| Compound | System | Theory | Remark | dTS(Rh-C), breaking bond [Å] | Absolute value of the transition-state imaginary frequency, frozen slab [cm-1] | q_Bader(ads) at the TS [e] | Zero-point vibrational energy correction to the forward reaction barrier [eV] |
|---|---|---|---|---|---|---|---|
| the reaction RhCp(CO)2* → RhCp(CO)* + CO* on Rh(211) precovered with 1.7 (Cp) per nm² | 1.78 nm² cell | rev-vdW-DF2 | the layer rearranges into a higher form than its reference, and a lower one may exist; the search may have missed a lower arrangement of the layer | 2.35 | 142 | -0.48 | 0.03 |